DFT results

AgBa6Mg5(100) surface in Cmmm, orthorhombic, 9.0 Å film
functional: HSE06
density of states within about 0.2 eV of the Fermi level: 0.955 states/eV per atom

Ba2CaSSe3Sr in Pm, monoclinic
functional: r2SCAN-L
remark: doubtful
electron effective mass: 0.45 m_e

Cr2LaP2(101) surface in I4/mmm, tetragonal, 10.7 Å film
functional: HSE03
density of states within about 0.2 eV of the Fermi level: 0.383 states/eV per atom
spin polarisation near the Fermi level: -26.45 %
largest spin moment on one atom: 3.408 μB

Ge5Se3Sn3Te5 in Pm, monoclinic, neutral vacancy on the Te sublattice (site 5 of 5), 32-atom cell
functional: r²SCAN
calculated gap between filled and empty levels: 0.000 eV

AlAs3Ga2 in R3, rhombohedral, Cd substitutional on Al (site 2 of 2), 1 in 4
functional: HSE06
calculated gap between filled and empty levels: 0.000 eV

Ca4F2O3(001) surface in C2/m, monoclinic, 14.3 Å film
functional: HSE03
ionization potential: 5.93 eV

Ti8AlS9 in Cc, middle pair
functional: PBEsol
density of states within about 0.4 eV of the Fermi level: 0.399 states/eV per atom

L12-ordered CrPt3(111) surface, 8.9 Å film
functional: MVS
remark: doubtful
work function: 4.91 eV

CaO2, slab model of the (001) surface, about 14 Å thick, with Ba for the outermost Ca
functional: HSE06
calculated smallest direct gap: 2.200 eV

Li4Sr4AsP3 in Pm
functional: LDA
remark: doubtful: it includes the strain energy of another functional's geometry
energy of mixing from LiSrAs and LiSrP in the Pnma structure: 1.823 meV/atom

LaO4Sb(001) surface in C2/c, monoclinic, 10.2 Å film
functional: HISS
ionization potential: 7.32 eV

AgCaCuSi2(100) surface in I-4m2, tetragonal, 6.2 Å film
functional: PBEsol
surface energy: 1.26 J/m2

Al3CuPt4(100) surface in Fmmm, orthorhombic, 7.9 Å film
functional: r²SCAN
remark: doubtful
work function: 4.84 eV

Al2Ga3InN6(10-10) surface in P31m, trigonal, 4.8 Å film
functional: HSE06
calculated smallest direct gap: 2.542 eV

Au3Pt(100) surface in I4/mmm, tetragonal, 4.1 Å film
functional: r²SCAN
density of states within about 0.2 eV of the Fermi level: 0.547 states/eV per atom

Sn3Se4 in C2/m
functional: vdW-DF2
density of states within about 0.2 eV of the Fermi level: 0.413 states/eV per atom

CuIr2Ta in P4/mmm, tetragonal, Hf substitutional on Ta, 1 in 8
functional: r²SCAN
density of states within about 0.4 eV of the Fermi level: 0.250 states/eV per atom

GePt10Si4(100) surface in C2/m, monoclinic, 10.2 Å film
functional: r²SCAN
work function: 5.34 eV

BaGeNi in P4/nmm, tetragonal
functional: LDA
calculated band gap: 0.00 eV

F5Li2Mn in C2/c, monoclinic, neutral Li interstitial, 32-atom cell
functional: PBEsol
remark: doubtful: the moment doesn't fit the electron count, so bands are partly filled on this k-mesh
net spin moment of the cell: 0.532 μB
largest spin moment on one atom: 3.964 μB

monoclinic Ga2O3, Rh substitutional on Ga (6-fold site), 1 in 12
functional: LDA
remark: doubtful: it includes the strain energy of another functional's geometry
substitution energy: 3.27 eV

LiNbO3-type GeO3Zn in R3c, rhombohedral, Fe substitutional on Zn, 1 in 8
functional: r2SCAN+rVV10
largest spin moment on one atom: 3.531 μB

PdSr2(100) surface in I4/mcm, tetragonal, 7.4 Å film
functional: r²SCAN
density of states within about 0.2 eV of the Fermi level: 0.475 states/eV per atom

Ba2Pt3Si4Zn in P-4m2, tetragonal, neutral Zn antisite on the Pt site (5-fold site), 30-atom cell, from the pure elements
functional: r²SCAN
formation energy: 1.64 eV